Calculated properties

At the PBEsol+DMFT level, the (0001) MgMn2F6 surface (R-3) (10.1 Å thick layer) shows a largest screened d-shell local moment in the paramagnetic phase of 4.923 Bohr magnetons and a maximum instantaneous local moment of a d shell of 4.931 Bohr magnetons.

At the DFT (PBEsol) level, the (100) surface of Si2C (I-4m2) (6.5 Å film) shows a specific surface energy of 1.57 J/m^2.

According to HSE12s, a thin film exposing the (100) face of Ti2In5 (thickness ~10 Å, Cd replacing the outermost In atoms) (remark: doubtful) has an electron work function of 3.69 eV.

According to hybrid DFT (HSE06), the (110) ScIrCoIn surface (F-43m) (4.4 Å thick layer) (remark: doubtful) has an average DOS within approximately ±0.2 eV of the Fermi level of 0.479 states/eV per atom.

According to r2SCAN+SOC, Zr4NbZn5 (P4/mmm) has an average DOS within approximately ±0.4 eV of the Fermi level of 0.544 states/eV per atom.

According to rev-vdW-DF2, a sheet of InGa2Te3 (C2/m) (1 layer) has a valence band maximum below the vacuum level of 5.20 eV.

At the rMS-RPBEl level, a neutral Mn-on-Sb antisite in CrMnRuSb (F-43m) (32-atom cell, from the pure elements) (remark: doubtful: it includes the strain energy of another functional's geometry) shows an E_f of 0.79 eV.

At the DFT (r2SCAN) level, Zr4NiCu (P4/mcc) shows a unit-cell parameter a of 6.582 Å, a unit-cell parameter c of 5.171 Å, a calculated density of 7.222 g/cc, a mean NN distance of 2.696 Å and a shortest interatomic contact of 2.586 Å.